Computed values

A Ga atom (neighbours O at 1.78, 1.82 and 1.83 Å; nearest metal Zn at 2.65 Å; 1.9 Å from the defect) at an O vacancy with one H 4.2 Å away (charge 0; as H on metal; the missing O was bonded to 2 In and 1 Ga; the metals nearest to the vacant site are Ga at 1.9 Å, Zn at 1.9 Å, Zn at 2.3 Å, In at 3.1 Å and Ga at 3.8 Å) in amorphous In-Ga-Zn-O (In:Ga:Zn = 1:3:2) was studied in DFT-r2SCAN (remark: a learned potential made the glass; this form is never the stable one in HSE06), where its net s spin on the atom (in its PAW sphere) equals 0.032 electrons, its net p spin on the atom (in its PAW sphere) equals 0.052 electrons and its net d spin on the atom (in its PAW sphere) equals 0.017 electrons.

An In atom (neighbours O at 2.14, 2.15, 2.21, 2.26, 2.27 and 2.31 Å; nearest metal Ga at 3.21 Å; 4.72 Å from the defect) at an O vacancy holding one H (charge 0; as H on metal; the missing O was bonded to 3 In; nearest metals In at 2.0 Å, In at 2.1 Å, In at 2.1 Å, Ga at 3.5 Å and In at 3.8 Å) in amorphous In-Ga-Zn-O (In:Ga:Zn = 3:1:1) was studied in LAK on r²SCAN geometries (remark: a learned potential made the glass; it may ionize in a larger cell; this form is never the stable one in HSE06), where its net s spin on the atom (in its PAW sphere) equals 0.003 electrons, its net p spin on the atom (in its PAW sphere) equals 0.001 electrons and its net d spin on the atom (in its PAW sphere) equals 0.001 electrons.

An H atom (neighbours Ga at 1.57 Å (which has 3 O); nearest O at 2.49 and 2.64 Å) at an O vacancy with one H 6.0 Å away (charge 0; as H on metal; the missing O was bonded to 1 In and 2 Ga; the metals nearest to the vacant site are In at 2.0 Å, Zn at 2.2 Å, Ga at 2.5 Å, Ga at 3.0 Å and In at 3.1 Å) in amorphous In-Ga-Zn-O (In:Ga:Zn = 2:3:1) was studied in LAK on r²SCAN geometries (remark: a learned potential made the glass; this form is never the stable one in HSE06), where its net s spin on the atom (in its PAW sphere) equals 0.001 electrons.

An H atom (neighbours Ga at 1.58 Å (which has 3 O); nearest O at 2.70 and 2.71 Å) at an O vacancy holding one H (charge 0; as H on metal; the missing O was bonded to 2 Ga and 1 Zn; nearest metals Ga at 1.7 Å, Ga at 2.0 Å, Zn at 2.1 Å, Zn at 2.5 Å and Zn at 3.4 Å) in amorphous GaZnO_x (Ga/Zn = 1/2) was studied in LAK on r²SCAN geometries (remark: a learned potential made the glass; this form is never the stable one in HSE06), where its net s spin on the atom (in its PAW sphere) equals 0.018 electrons.

Within HSE06 on r²SCAN geometries, a Zn atom (neighbours O at 1.94 and 2.02 Å; H at 1.58 Å; nearest metal Ga at 2.72 Å; 1.58 Å from the defect) at an O vacancy with one H 2.3 Å away (charge 0; as H on metal; the missing O was bonded to 1 Ga and 2 Zn; the metals nearest to the vacant site are Ga at 1.6 Å, Zn at 2.0 Å, Zn at 2.7 Å, Ga at 3.0 Å and Ga at 3.7 Å) in reduced-density amorphous InGaZnO4 (ρ = 5.53 g cm⁻³) (remark: a learned potential made the glass; the structure isn't a minimum in HSE06; it may ionize in a larger cell; this form is never the stable one in HSE06) is found to have a net s spin on the atom (in its PAW sphere) of -0.001 electrons, a net p spin on the atom (in its PAW sphere) of 0.044 electrons and a net d spin on the atom (in its PAW sphere) of 0.022 electrons.

Within HSE06 on r²SCAN geometries, an In atom (neighbours O at 2.05, 2.10, 2.12 and 2.16 Å; nearest metal In at 3.13 Å; 2.19 Å from the defect) at an O vacancy (charge +1; the missing O was bonded to 3 In; nearest metals In at 2.2 Å, In at 2.3 Å, In at 2.8 Å, Zn at 3.6 Å and In at 3.7 Å) in amorphous In-Ga-Zn-O (In:Ga:Zn = 10:1:1) (remark: a learned potential made the glass; it may ionize in a larger cell; this form is never the stable one in HSE06) is found to have a net s spin on the atom (in its PAW sphere) of 0.036 electrons, a net p spin on the atom (in its PAW sphere) of 0.024 electrons and a net d spin on the atom (in its PAW sphere) of 0.013 electrons.

Within DFT-r2SCAN, an In atom (neighbours O at 2.03, 2.05, 2.07 and 2.07 Å; nearest metal Ga at 3.15 Å; 4.77 Å from the defect) at an O vacancy (charge +1; the missing O was bonded to 3 Ga; nearest metals Ga at 1.8 Å, Ga at 2.1 Å, Ga at 3.0 Å, Zn at 3.1 Å and Ga at 3.5 Å) in amorphous In-Ga-Zn oxide (In:Ga:Zn = 1:4:1) (remark: a learned potential made the glass; this form is never the stable one in HSE06) is found to have a net s spin on the atom (in its PAW sphere) of 0.006 electrons, a net p spin on the atom (in its PAW sphere) of 0.003 electrons and a net d spin on the atom (in its PAW sphere) of 0.000 electrons.

Within DFT-r2SCAN, a Zn atom (neighbours O at 1.93, 1.94 and 2.00 Å; H at 1.61 Å; nearest metal Zn at 2.51 Å; 1.61 Å from the defect) at an O vacancy holding one H (charge 0; as H on metal; the missing O was bonded to 1 In and 3 Zn; nearest metals Zn at 1.6 Å, In at 2.1 Å, Zn at 2.1 Å, Zn at 2.1 Å and Zn at 3.1 Å) in amorphous InZnO_x (In/Zn = 1/3) (remark: a learned potential made the glass; it may ionize in a larger cell; this form is never the stable one in HSE06) is found to have a net s spin on the atom (in its PAW sphere) of 0.004 electrons, a net p spin on the atom (in its PAW sphere) of 0.007 electrons and a net d spin on the atom (in its PAW sphere) of 0.011 electrons.

Within DFT-r2SCAN, a Zn atom (neighbours O at 1.83 and 1.87 Å; nearest metal Ga at 2.62 Å; 2.04 Å from the defect) at an O vacancy holding one H (charge 0; as H on metal; the missing O was bonded to 2 Ga and 2 Zn; nearest metals Zn at 2.0 Å, Zn at 2.1 Å, Ga at 2.1 Å, Ga at 2.3 Å and Zn at 3.1 Å) in amorphous In-Ga-Zn-O (In:Ga:Zn = 1:3:6) (remark: a learned potential made the glass; this form is never the stable one in HSE06) is found to have a net s spin on the atom (in its PAW sphere) of 0.037 electrons, a net p spin on the atom (in its PAW sphere) of 0.060 electrons and a net d spin on the atom (in its PAW sphere) of 0.028 electrons.

An In atom (neighbours O at 2.11, 2.12, 2.13, 2.15 and 2.25 Å; nearest metal Zn at 2.99 Å; 2.02 Å from the defect) at an O vacancy with one H 2.4 Å away (charge 0; as H on metal; the missing O was bonded to 2 In and 2 Zn; the metals nearest to the vacant site are In at 1.8 Å, In at 2.0 Å, In at 2.5 Å, Zn at 2.5 Å and Zn at 2.8 Å) in amorphous In-Ga-Zn-O (In:Ga:Zn = 5:1:6) was studied in DFT-r2SCAN (remark: a learned potential made the glass; it may ionize in a larger cell; this form is never the stable one in HSE06), where its net s spin on the atom (in its PAW sphere) equals 0.027 electrons, its net p spin on the atom (in its PAW sphere) equals 0.030 electrons and its net d spin on the atom (in its PAW sphere) equals 0.012 electrons.

Within HSE06 on r²SCAN geometries, a Ga atom (neighbours O at 1.87, 1.88 and 1.91 Å; nearest metal Zn at 2.96 Å; 1.92 Å from the defect) with the most spin in its sphere at an O vacancy holding one H (charge 0; as H on metal; the missing O was bonded to 2 Ga and 2 Zn; nearest metals Zn at 1.8 Å, Ga at 1.9 Å, Ga at 2.0 Å, Zn at 2.2 Å and Ga at 3.3 Å) in amorphous GaZnO_x (Ga/Zn = 5/1) (remark: a learned potential made the glass; it may ionize in a larger cell; this form is never the stable one in HSE06) is found to have a net s spin on the atom (in its PAW sphere) of 0.202 electrons, a net p spin on the atom (in its PAW sphere) of 0.121 electrons and a net d spin on the atom (in its PAW sphere) of 0.006 electrons.

A Ga atom (neighbours O at 1.82, 1.93 and 1.95 Å; nearest metal Ga at 2.87 Å; 1.9 Å from the defect) with the most spin in its sphere at an O vacancy holding one H (charge 0; as H on metal; the missing O was bonded to 1 Ga and 3 Zn; nearest metals Zn at 1.8 Å, Zn at 1.9 Å, Ga at 1.9 Å, Ga at 2.9 Å and Zn at 3.0 Å) in amorphous GaZnO_x (Ga/Zn = 1/1) was studied in HSE06 on r²SCAN geometries (remark: a learned potential made the glass; it may ionize in a larger cell; this form is never the stable one in HSE06), where its net s spin on the atom (in its PAW sphere) equals 0.196 electrons, its net p spin on the atom (in its PAW sphere) equals 0.114 electrons and its net d spin on the atom (in its PAW sphere) equals 0.005 electrons.

An In atom (neighbours O at 2.08, 2.12, 2.12, 2.17 and 2.33 Å; nearest metal In at 3.18 Å; 2.23 Å from the defect) at an O vacancy with one H 3.7 Å away (charge 0; as H on metal; the missing O was bonded to 3 Ga; the metals nearest to the vacant site are Ga at 1.7 Å, In at 2.2 Å, In at 2.3 Å, In at 3.0 Å and Ga at 3.4 Å) in amorphous InGaO_x (In/Ga = 1/2) was studied in DFT-r2SCAN (remark: a learned potential made the glass; this form is never the stable one in HSE06), where its net s spin on the atom (in its PAW sphere) equals 0.012 electrons, its net p spin on the atom (in its PAW sphere) equals 0.012 electrons and its net d spin on the atom (in its PAW sphere) equals 0.008 electrons.

An O atom (neighbours Ga at 1.84 Å (which has 4 O), Ga at 1.87 Å (4 O), Zn at 1.99 Å (3 O); 3.4 Å from the defect) at an O vacancy (charge +1; the missing O was bonded to 2 Ga and 2 Zn; nearest metals Zn at 1.8 Å, Zn at 1.8 Å, Ga at 2.1 Å, Ga at 2.4 Å and Ga at 3.5 Å) in amorphous Ga-Zn oxide (Ga:Zn = 2:1) was studied in DFT-r2SCAN (remark: a learned potential made the glass; this form is never the stable one in HSE06), where its net s spin on the atom (in its PAW sphere) equals 0.005 electrons and its net p spin on the atom (in its PAW sphere) equals 0.035 electrons.

An O atom (neighbours Zn at 1.86 Å (which has 2 O), Zn at 1.92 Å (4 O), Zn at 1.92 Å (4 O); 3.04 Å from the defect) at an O vacancy holding one H (charge 0; as H on metal; the missing O was bonded to 1 Ga and 3 Zn; nearest metals Zn at 1.6 Å, Ga at 1.9 Å, Zn at 2.3 Å, Zn at 2.3 Å and Ga at 3.2 Å) in amorphous Ga-Zn oxide (Ga:Zn = 1:5) was studied in DFT-r2SCAN (remark: a learned potential made the glass; it may ionize in a larger cell; this form is never the stable one in HSE06), where its net s spin on the atom (in its PAW sphere) equals 0.006 electrons and its net p spin on the atom (in its PAW sphere) equals 0.037 electrons.

A Ga atom (neighbours O at 1.81, 1.85 and 1.88 Å; H at 1.56 Å; nearest metal Ga at 3.08 Å; 1.56 Å from the defect) at an O vacancy holding one H (charge 0; as H on metal; the missing O was bonded to 3 Ga; nearest metals Ga at 1.9 Å, Ga at 2.1 Å, Ga at 2.3 Å, Ga at 3.1 Å and Ga at 3.1 Å) in amorphous Ga2O3 was studied in LAK on r²SCAN geometries (remark: a learned potential made the glass; this form is never the stable one in HSE06), where its net s spin on the atom (in its PAW sphere) equals 0.021 electrons, its net p spin on the atom (in its PAW sphere) equals 0.019 electrons and its net d spin on the atom (in its PAW sphere) equals 0.000 electrons.